Calculated properties

Formula; Symmetry; Method; Remark; Result
CaMnO6YZr; #9; r²SCAN; -; "largest site-resolved magnetic moment 3.29 μ_B; magnetization 0.39 T; energy of the lowest non-ferromagnetic order relative to the ferromagnetic state 3 meV per magnetic atom"
Co2InNi3; #65; r²SCAN; the magnetic order is undecided; "largest site-resolved magnetic moment 1.95 μ_B; magnetization 0.82 T; modulus of the electron spin polarization P(EF) 48 %"
O4SrTi3; #4; r2SCAN+U; -; "largest site-resolved magnetic moment 0.88 μ_B; magnetization 0.00 T"
AuCaCu2O12Tc4; #71; r2SCAN+U; -; "largest site-resolved magnetic moment 1.44 μ_B; magnetization 0.00 T"
GeIrO3; #6; r²SCAN; -; "largest site-resolved magnetic moment 0.24 μ_B; magnetization 0.00 T; modulus of the electron spin polarization P(EF) 0.00 %; energy of the lowest non-ferromagnetic order relative to the ferromagnetic state -5 meV per magnetic atom"
Mn2Au3; I4/mmm; r²SCAN; -; "largest site-resolved magnetic moment 4.20 μ_B; magnetization 0.00 T; modulus of the electron spin polarization P(EF) 0.00 %; energy of the lowest non-ferromagnetic order relative to the ferromagnetic state -90.2 meV per magnetic atom"
SrCuZnF7; P-1; r²SCAN; -; "largest site-resolved magnetic moment 1.20 μ_B; magnetization 0.00 T; energy of the lowest non-ferromagnetic order relative to the ferromagnetic state -5 meV per magnetic atom"
Fe6Ni3O15Te; #146; r2SCAN+U; -; "largest site-resolved magnetic moment 3.91 μ_B; magnetization 0.09 T; energy of the lowest non-ferromagnetic order relative to the ferromagnetic state -170 meV per magnetic atom"
GeO7Ru2; #14; r2SCAN+rVV10; -; "largest site-resolved magnetic moment 1.01 μ_B; magnetization 0.00 T; energy of the lowest non-ferromagnetic order relative to the ferromagnetic state -109 meV per magnetic atom"
CoCuInO4; #2; r2SCAN+U; -; "largest site-resolved magnetic moment 0.64 μ_B; magnetization 0.00 T; energy of the lowest non-ferromagnetic order relative to the ferromagnetic state -22 meV per magnetic atom"
BaO5Ru2; #187; r²SCAN; the magnetic order is undecided; "largest site-resolved magnetic moment 1.22 μ_B; magnetization 0.04 T; modulus of the electron spin polarization P(EF) 12 %; energy of the lowest non-ferromagnetic order relative to the ferromagnetic state -3 meV per magnetic atom"
CuFeKrNiS4; #147; r2SCAN+rVV10; -; "largest site-resolved magnetic moment 3.44 μ_B; magnetization 0.16 T; modulus of the electron spin polarization P(EF) 26 %; energy of the lowest non-ferromagnetic order relative to the ferromagnetic state 5 meV per magnetic atom"
Cr2InTi; #51; r²SCAN; -; "largest site-resolved magnetic moment 2.77 μ_B; magnetization 0.00 T; modulus of the electron spin polarization P(EF) 0.00 %"
Ti4Co3Pd9; P-3m1; r²SCAN; -; "largest site-resolved magnetic moment 1.61 μ_B; magnetization 0.16 T; modulus of the electron spin polarization P(EF) 47 %; energy of the lowest non-ferromagnetic order relative to the ferromagnetic state 11 meV per magnetic atom"
Bi5Co6CsO17; #5; r2SCAN+rVV10; -; "largest site-resolved magnetic moment 2.60 μ_B; magnetization 0.00 T; energy of the lowest non-ferromagnetic order relative to the ferromagnetic state -235 meV per magnetic atom"
Co13K11O24; #1; r2SCAN+U; -; "largest site-resolved magnetic moment 2.75 μ_B; magnetization 0.03 T; energy of the lowest non-ferromagnetic order relative to the ferromagnetic state -216 meV per magnetic atom"
Al13Be2NaNi6O36ScSr; #6; r²SCAN; the magnetic order is undecided; "largest site-resolved magnetic moment 1.98 μ_B; magnetization 0.06 T; energy of the lowest non-ferromagnetic order relative to the ferromagnetic state 0.0 meV per magnetic atom"
CrF8Ti; #15; r2SCAN+U+rVV10; the magnetic order is undecided; "largest site-resolved magnetic moment 1.55 μ_B; magnetization 0.19 T; energy of the lowest non-ferromagnetic order relative to the ferromagnetic state 0.0 meV per magnetic atom"
BaFe2K2MnO6; #122; r2SCAN+U; -; "largest site-resolved magnetic moment 3.91 μ_B; magnetization 0.00 T; energy of the lowest non-ferromagnetic order relative to the ferromagnetic state -217 meV per magnetic atom"
Ba4Fe2O16Si3Zn3; #4; r²SCAN; -; "largest site-resolved magnetic moment 3.50 μ_B; magnetization 0.00 T; energy of the lowest non-ferromagnetic order relative to the ferromagnetic state -366 meV per magnetic atom"
BaCoO4Pt; #59; r2SCAN+U; -; "largest site-resolved magnetic moment 2.60 μ_B; magnetization 0.00 T; energy of the lowest non-ferromagnetic order relative to the ferromagnetic state -1 meV per magnetic atom"
InIrO; #1; r²SCAN; -; "largest site-resolved magnetic moment 0.11 μ_B; magnetization 0.00 T; modulus of the electron spin polarization P(EF) 3 %; energy of the lowest non-ferromagnetic order relative to the ferromagnetic state 47 meV per magnetic atom"
CuBO3; R-3c; r²SCAN; -; "largest site-resolved magnetic moment 0.97 μ_B; magnetization 0.00 T; energy of the lowest non-ferromagnetic order relative to the ferromagnetic state -168 meV per magnetic atom"
Mg2MnN4W; #139; r²SCAN; -; "largest site-resolved magnetic moment 3.67 μ_B; magnetization 0.00 T; modulus of the electron spin polarization P(EF) 0.00 %; energy of the lowest non-ferromagnetic order relative to the ferromagnetic state -10 meV per magnetic atom"
Ni3SiO5; P21/m; r2SCAN+U; -; "largest site-resolved magnetic moment 1.72 μ_B; magnetization 0.00 T; energy of the lowest non-ferromagnetic order relative to the ferromagnetic state -56 meV per magnetic atom"
NiO6Sb3; #1; r2SCAN+U+rVV10; the magnetic order is undecided; "largest site-resolved magnetic moment 1.70 μ_B; magnetization 0.04 T; energy of the lowest non-ferromagnetic order relative to the ferromagnetic state -11 meV per magnetic atom"
ThN (thorium nitride); #187; r²SCAN; -; "largest site-resolved magnetic moment 0.12 μ_B; magnetization 0.13 T; modulus of the electron spin polarization P(EF) 12 %; energy of the lowest non-ferromagnetic order relative to the ferromagnetic state 7 meV per magnetic atom"
BiFO3Ru; #9; r²SCAN; -; "largest site-resolved magnetic moment 1.04 μ_B; magnetization 0.00 T; energy of the lowest non-ferromagnetic order relative to the ferromagnetic state -7 meV per magnetic atom"
MnSb2Zr6; #189; r²SCAN; -; "largest site-resolved magnetic moment 2.96 μ_B; magnetization 0.00 T; modulus of the electron spin polarization P(EF) 0.00 %; energy of the lowest non-ferromagnetic order relative to the ferromagnetic state -12 meV per magnetic atom"
AlFe2Os; #131; r²SCAN; -; "largest site-resolved magnetic moment 2.93 μ_B; magnetization 1.33 T; modulus of the electron spin polarization P(EF) 10 %; energy of the lowest non-ferromagnetic order relative to the ferromagnetic state 47 meV per magnetic atom"
Al2FeTa; #63; r²SCAN; -; "largest site-resolved magnetic moment 2.12 μ_B; magnetization 0.00 T; modulus of the electron spin polarization P(EF) 0.00 %; energy of the lowest non-ferromagnetic order relative to the ferromagnetic state -160 meV per magnetic atom"
CY9; #166; r²SCAN; the magnetic order is undecided; "largest site-resolved magnetic moment 0.42 μ_B; magnetization 0.13 T; modulus of the electron spin polarization P(EF) 13 %; energy of the lowest non-ferromagnetic order relative to the ferromagnetic state -1 meV per magnetic atom"